Simulation summary

Rb₄ZnH₆ in Cm; r2SCAN meta-GGA; Bader partial charge averaged over Rb sites 0.80 e; Bader partial charge averaged over Zn sites 0.59 e; Bader partial charge averaged over H sites -0.63 e
KTlBeCl4 in P21/m; r2SCAN+rVV10; Bader partial charge averaged over K sites 0.86 e; Bader partial charge averaged over Tl sites 0.79 e; Bader partial charge averaged over Be sites 1.72 e; Bader partial charge averaged over Cl sites -0.84 e
Sc₂RhSi₂ in C2/m; r2SCAN meta-GGA; Bader partial charge averaged over Sc sites 1.55 e; Bader partial charge averaged over Rh sites -1.44 e; Bader partial charge averaged over Si sites -0.83 e
BaLa₄Se₆ in Cmcm; r2SCAN+rVV10; Bader partial charge averaged over Ba sites 1.46 e; Bader partial charge averaged over La sites 1.69 e; Bader partial charge averaged over Se sites -1.37 e